formula & symmetry & case & theory & remark & result \\
\hline
beta-Si3N4 & P63/m & C on Si's site, net spin 0 μB at charge -2 and 1 μB at charge -3 & HISS & one charge is never the lowest (negative U); other motions may carry the capture; one vibration describes it poorly; the carrier changes its orbital on the way; from an extrapolated curve; such barriers missed their lab check, and real ones can be far lower & hole capture barrier from Marcus theory (initial charge state -3) 0.92 eV \\
H-Ge(110) surface with each top Ge atom singly terminated & - & etch step Br2(g) → Br (on a further Ge) + Br (on the site's own Ge), with the surface's Ge-Ge and Ge-Ge parted, and Ge-H formed (the first reaction of Br2 near the Ge-Ge chain bond of (*Ge)(*GeH)2GeH), 1.36 nm² slab model & transition-state theory on HSE06-D3(BJ)//r2SCAN+rVV10 & r2SCAN+rVV10 missed its lab check on barriers; another bond may react more easily & decadic logarithm of the barrier-crossing frequency per vacant site in s⁻¹ from the gas at 1 Torr and 25 °C -7.4; decadic logarithm of the barrier-crossing frequency per vacant site in s⁻¹ from the gas at 1 Torr and 250 °C -2.9; decadic logarithm of the barrier-crossing frequency per vacant site in s⁻¹ from the gas at 1 Torr and 600 °C -0.3; decadic logarithm of the barrier-crossing rate constant in s⁻¹ from the adsorbed state at 25 °C -3.0; decadic logarithm of the barrier-crossing rate constant in s⁻¹ from the adsorbed state at 250 °C 4.1; decadic logarithm of the barrier-crossing rate constant in s⁻¹ from the adsorbed state at 600 °C 7.8 \\
the gas-phase dissociative ionization e⁻ + MnCp(CO)(CNMe) → MnCp(CNMe) + CO⁺ + 2 e⁻ & - & CNMe: methyl isocyanide & r2SCAN-D4//ωB97X-D3(BJ) & not checked against measurements; a ground state's spin is unsure & thermochemical threshold at 0 K 15.33 eV \\
indium zinc oxide (amorphous, 1 In per 3 Zn) & - & Zn atom (bonded to 5 O; to 4 O without the defect; 2.58 Å from the defect) at interstitial H (charge -1; as a hydroxyl; nearest metals In at 2.4 Å, In at 2.5 Å, Zn at 2.6 Å, Zn at 2.8 Å and In at 3.0 Å) & r2SCAN & not checked against measurements; a learned potential made the glass; it may ionize in a larger cell; metals trap two of the electrons, and in HSE06 such forms are almost never as stable as charge +1; without the cell's charged background, about 0.2 eV higher per unit of positive charge; with the core hole its sign may differ & Zn 1s BE shift (initial state only) vs. mean Zn BE of the defect-free film -0.14 eV; initial-state chemical shift of the Zn 1s XPS binding energy from the same atom's defect-free value -0.04 eV \\